We ran N12-SX on the (010) surface plane of calcium peroxide in #33 (5.4 Å film) and found that its ionization potential is 4.0 eV.

We ran r²SCAN+D3(BJ) on a nanosheet of Sb4STe5 in #12 (1 layer) and found that its ionization potential is 5.0 eV.